Task: estimate the r2SCAN meta-GGA result for a defect pair of Al incorporated on the Si sublattice and a N vacancy in beta-silicon nitride (P6$_3$/m, hexagonal) (on the N site with 3 Si neighbours at a mean 1.73 Å, net spin 0 μB at charge 0 and 1 μB at charge -1) (remark: from an extrapolated curve; such barriers missed their lab check, and real ones can be far lower).
Answer: classical electron-capture energy barrier from the crossing of the configuration-coordinate curves, initial charge 0 0.23 eV

Q: What does PBEsol on HSE06 geometries give for Hg incorporated on the Ga sublattice in wurtzite gallium nitride (charge 0, spin 1/2, about Cs symmetry, nucleus: N with 3 Ga at 1.90 to 1.92 Å and 1 Hg at 2.18 Å, 3.59 Å from the atom with the most spin, mean of 2 alike)?
A: The a$_{iso}$(¹⁴N) is 1.25 MHz, the axial part b of the ¹⁴N hyperfine interaction (A∥ = a$_{iso}$ + 2b) is 2.87 MHz, the C$_Q$(¹⁴N) is 0.43 MHz and the spin-up minus spin-down electron count in the atom's Voronoi cell is 0.056 electrons.

Task: estimate the HSE06-D3//r²SCAN+rVV10 result for CoCp2 adsorbed on hydroxylated monoclinic HfO2(001), with 7.6 bridging OH per nm² (coverage 0.95 per nm², intact) (remark: not checked against measurements).
Answer: energy of adsorption, negative when adsorption is favorable -0.83 eV

Q: What does PBEsol on HSE06 geometries give for Cr on Ge's site in diamond-cubic Ge (Fd-3m) (at the measured lattice, charge -1, spin 3/2, about C3v symmetry, nucleus: Ge with 4 Ge at 2.43 to 2.46 Å, 3.96 Å from the atom with the most spin, mean of 3 alike) (remark: may be spin-contaminated; sensitive to the k-mesh)?
A: The spin-up minus spin-down electron count in the atom's Voronoi cell is 0.001 electrons.

Task: estimate the rev-vdW-DF2 result for further Cl atom added to Rh(211) with an existing Cl coverage of 5.6 atoms nm⁻² (1.07 nm² cell).
Answer: q$_{Bader}$(ads) -0.37 e, adsorbate-induced work function change 0.01 eV and top harmonic vibrational frequency of the adsorbed species 227 cm-1

Q: What does transition-state theory with Eckart tunneling on r²SCAN-D4//ωB97X-D3(BJ) give for the homogeneous gas-phase protolytic reaction between GeCl$_2$(OH)$_2$ and H$_2$O producing GeCl(OH)$_3$ and HCl (remark: the same calculation in ωB97M-V missed its lab check on rates; part of the path wasn't followed, so the barrier may be higher)?
A: The common logarithm of the high-pressure limiting rate coefficient in cm³ molecule⁻¹ s⁻¹ at 100 °C is -20.5, the common logarithm of the high-pressure limiting rate coefficient in cm³ molecule⁻¹ s⁻¹ at 200 °C is -19.3, the common logarithm of the high-pressure limiting rate coefficient in cm³ molecule⁻¹ s⁻¹ at 300 °C is -18.4 and the common logarithm of the high-pressure limiting rate coefficient in cm³ molecule⁻¹ s⁻¹ at 400 °C is -17.8.

Task: estimate the rev-vdW-DF2 result for the transition state for diffusion of Cl into the Al-terminated γ-TiAl(110) surface (indices of the four-atom cell, 1.5 Cl atoms/nm², between its most stable site on the surface and that up to 2.15 Å deep) (remark: the saddle leads to a state with a displaced host atom).
Answer: Δr$_{max}$ (host atoms) 1.22 Å and host strain energy E$_{strain}$ 2.71 eV

Q: What does PBEsol on HSE06 geometries give for a defect pair of Ca incorporated on the Al sublattice and Zr incorporated on the Al sublattice in wurtzite aluminum nitride (P6$_3$mc, hexagonal) (charge +1, spin 1/2, about C1 symmetry, nucleus: Zr with 4 N at 1.99 to 2.07 Å, part of the defect, 4.73 Å from the atom with the most spin)?
A: The ⁹¹Zr nuclear quadrupole coupling constant (NQCC) is -25.1 MHz and the spin-up minus spin-down electron count in the atom's Voronoi cell is 0.000 electrons.